Calculated properties

Within MACE-MPA-0 (machine-learned potential), VIrAl2 (Fm-3m) is found to have an average volume per atom of 13.7 Å³ per atom. A neutral Fe vacancy defect (Vac_{Fe}) (next to 2 Fe and 10 Pd) in Fe3Pd5 (Cmmm) (palladium-rich, 32 atoms/cell) was studied in r2SCAN+rVV10, where its ΔE_f equals 1.02 eV. Within HSE06 hybrid DFT, a neutral Rh vacancy defect (Vac_{Rh}) (site 1 of 3) in MgY4Rh5 (P4/mmm) (40-site supercell, all Δμ = 0 relative to the elemental phases) (remark: doubtful: it includes the strain energy of another functional's geometry) is found to have a ΔE_f of 2.22 eV. Within HSE06+D3, a sheet of Bi2SSeI2 (Pm) (2 layers) is found to have a mean nearest-neighbour (NN) spacing of 2.874 angstrom, a z_max − z_min of the atomic positions of 10.95 angstrom and a mean interlayer spacing ⟨d⟩ of 7.025 angstrom. Within HSE06 hybrid DFT, the (100) facet of TaW4 (I4/m) (t_film = 7.1 Å) is found to have a theoretical band-gap energy of 0.00 eV. Within r2SCAN meta-GGA, Si incorporated on the O sublattice (Si_{O}) in ilmenite CdSnO3 (R-3) (1 of 24 replaced) is found to have a ΔE_sub of 5.96 eV. The (110) surface of Fe2Co (I4/mmm) (9.9 Å film) was studied in SevenNet-l3i5 (machine-learned potential), where its surface energy σ equals 2.53 J/m^2. Within r2SCAN+rVV10, In4Ga2Te3Se3 (Cm) is found to have a m_e* of 0.12 m_e. Within HSE06 hybrid DFT, neutral antisite In on the As sublattice (In_{As}) (site 2 of 3) in In7As3Sb4 (Cm) (supercell of 42 atoms) is found to have a theoretical energy of the lowest unoccupied state relative to the highest occupied state of 0.000 eV. Within HSE06 hybrid DFT, a neutral native Fe interstitial (Fe_{i}) in Fr2NaFeCl6 (Fm-3m) (supercell of 30 atoms) is found to have a theoretical energy of the lowest unoccupied state relative to the highest occupied state of 0.000 eV, a net spin magnetisation per cell of 17 Bohr magnetons and a maximum local spin moment of 3.974 Bohr magnetons. Within HSE06 hybrid DFT, BaPt2GeBi (P21/m) is found to have a theoretical band-gap energy of 0.00 eV. The (11-20) facet of LaPtPdIn (P-6m2) (t_film = 4.6 Å) was studied in r2SCAN meta-GGA, where its mean nearest-neighbour (NN) spacing equals 2.764 angstrom, its film thickness (nucleus to nucleus) equals 2.464 angstrom and its minimum distance between any two atoms equals 2.722 angstrom.